Q: What does r²SCAN give for the 180-degree domain wall lying in (110) in ferroelectric Pca21 HfO2 (with the tetragonal pattern kept and the polar layers in register) (remark: not checked against measurements)?
A: The domain wall energy is 372.4 mJ/m², the coherent domain-wall motion barrier per step, with O kept in its cation tetrahedron is 71.3 mJ/m² and the polarization jump across the domain wall, O kept within its cation tetrahedron is 104.2 μC cm⁻².

Q: What does r²SCAN+rVV10 give for the 180° domain wall on (100) in polar orthorhombic (Pca21) ZrO2 (with the tetragonal pattern kept and the polar layers shifted by half a cell, strained across the polar axis by +1.5% along a and 0% along b) (remark: not checked against measurements)?
A: The domain wall energy is 331.6 mJ/m², the polarization jump across the domain wall, O kept within its cation tetrahedron is 101.4 μC cm⁻² and the expansion perpendicular to the domain wall is 20 pm.

Task: estimate the r²SCAN+rVV10 result for the 180° domain wall on (31-40) in wurtzite InN (an IDB* with a kink every 3½ cells, whose step moves those kinks, at -2% biaxial strain across the polar axis) (remark: not checked against measurements; one structure has almost no gap).
Answer: domain wall energy 282.1 mJ/m² and energy barrier for domain-wall motion by one step, per unit area 126.0 mJ/m²

Q: What does HSE06 on r²SCAN+rVV10 geometries give for the 180-degree domain wall lying in (100) in ferroelectric Pca21 Hf0.5Zr0.5O2 (with the tetragonal pattern reversed and the polar layers in register, cations ordered in planes that alternate along c, at -2% biaxial strain across the polar axis) (remark: not checked against measurements)?
A: The domain wall energy is 206 mJ/m² and the energy barrier for rigid translation of the entire wall by one step, O crossing the cation plane is 46.1 mJ/m².

Task: estimate the r²SCAN+rVV10 result for the (11-20) 180° domain wall in wurtzite Al0.833Lu0.167N (the armchair inversion boundary, one random arrangement of 240 sites) (remark: not checked against measurements).
Answer: domain wall energy 267 mJ/m²

Q: What does r²SCAN give for the (21-30) 180° domain wall in wurtzite GaN (an IDB* with a kink every 2½ cells, whose step moves those kinks) (remark: not checked against measurements)?
A: The domain wall energy is 366.6 mJ/m², the energy barrier for domain-wall motion by one step, per unit area is 207.9 mJ/m² and the change in polarization across the domain wall is 267.2 μC cm⁻².

Q: What does HSE06 on r²SCAN+rVV10 geometries give for the 180° domain wall on (10-10) in wurtzite Al0.667Yb0.333N (the zigzag inversion boundary IDB*, one random arrangement of 216 sites) (remark: not checked against measurements)?
A: The domain wall energy is 145 mJ/m² and the average domain wall migration barrier per unit area for a one-step advance of a flat wall is 371 mJ/m².

Q: What does r²SCAN on r²SCAN+rVV10 geometries give for the 180° domain wall on (11-20) in wurtzite Al0.750Mg0.125Hf0.125N (the armchair inversion boundary, one random arrangement of 240 sites) (remark: not checked against measurements)?
A: The domain wall energy is 258 mJ/m² and the average domain wall migration barrier per unit area for a one-step advance of a flat wall is 195 mJ/m².

Q: What does r²SCAN give for the 180° domain wall on (110) in tetragonal KNbO3 (at -3% biaxial strain across the polar axis) (remark: not checked against measurements)?
A: The domain wall energy is 63.1 mJ/m² and the change in polarization across the domain wall is 139.9 μC cm⁻².

Q: What does r²SCAN+rVV10 give for the 180° domain wall on (110) in tetragonal PbTiO3 (held at its room-temperature lattice) (remark: not checked against measurements)?
A: The domain wall energy is 170.3 mJ/m², the energy barrier for domain-wall motion by one step, per unit area is 71.4 mJ/m², the change in polarization across the domain wall is 183.5 μC cm⁻², the expansion perpendicular to the domain wall is 0 pm and the largest Bloch-like polar displacement in the wall is 0.07 Å.

Task: estimate the r²SCAN+rVV10 result for the (21-30) 180° domain wall in wurtzite AlN (an IDB* with a kink every 2½ cells, whose step moves those kinks, at +4% biaxial strain across the polar axis) (remark: not checked against measurements).
Answer: domain wall energy 235.7 mJ/m², energy barrier for domain-wall motion by one step, per unit area 128.7 mJ/m², depinning field for rigid motion of the whole domain wall at 0 K 20 MV/cm and change in polarization across the domain wall 232.2 μC cm⁻²

Q: What does PBEsol on r²SCAN+rVV10 geometries give for the (10-10) 180° domain wall in wurtzite Al0.750Lu0.250N (the zigzag inversion boundary IDB*, one random arrangement of 216 sites) (remark: not checked against measurements)?
A: The domain wall energy is 141 mJ/m² and the average domain wall migration barrier per unit area for a one-step advance of a flat wall is 370 mJ/m².

Task: estimate the PBEsol on r²SCAN+rVV10 geometries result for the (21-30) 180° domain wall in wurtzite Al0.870B0.130N (an IDB* with a kink every 2½ cells, whose step moves those kinks, one random arrangement of 216 sites) (remark: not checked against measurements).
Answer: domain wall energy 294 mJ/m²

Q: What does HSE06 on r²SCAN+rVV10 geometries give for the 180° domain wall on (010) in polar orthorhombic (Pca21) Zr0.75Hf0.25O2 (with the tetragonal pattern kept and the polar layers shifted by half a cell, cations ordered with one Hf in each 12-atom cell) (remark: not checked against measurements; the cell's two walls differ)?
A: The domain wall energy is 269.7 mJ/m² and the coherent domain-wall motion barrier per step, with O kept in its cation tetrahedron is 70.3 mJ/m².

Q: What does GGA-PBEsol give for the 180° domain wall on (21-30) in wurtzite BN (an IDB* with a kink every 2½ cells, whose step moves those kinks) (remark: not checked against measurements)?
A: The domain wall energy is 928.2 mJ/m², the energy barrier for domain-wall motion by one step, per unit area is 618.1 mJ/m² and the change in polarization across the domain wall is 426.7 μC cm⁻².

Q: What does LDA on r²SCAN+rVV10 geometries give for the (21-30) 180° domain wall in wurtzite CuI (an IDB* with a kink every 2½ cells, whose step moves those kinks, at -3% biaxial strain across the polar axis) (remark: not checked against measurements; a lower form on the path isn't counted)?
A: The domain wall energy is -32.4 mJ/m².